Task: estimate the MS2 result for Cu4SnPbTe6 in Cm.
Answer: density of states within about 0.4 eV of the Fermi level 0.355 states/eV per atom